Calculated properties

technetium–rhodium neutral-atom pair in isolation, lowest unrestricted SCF solution located | scalar-relativistic r2SCAN | Nα − Nβ at R = 0.3 Å 0.00 | Nα − Nβ at R = 0.35 Å 4 | Nα − Nβ at R = 0.4 Å 0.00 | Nα − Nβ at R = 0.5 Å 4 | Nα − Nβ at R = 0.6 Å 6 | Nα − Nβ at R = 0.8 Å 4
ruthenium–tellurium neutral-atom pair in isolation, lowest unrestricted SCF solution located | scalar-relativistic ωB97M-V (remark: unlike r2SCAN's) | Nα − Nβ at R = 1.4 Å 2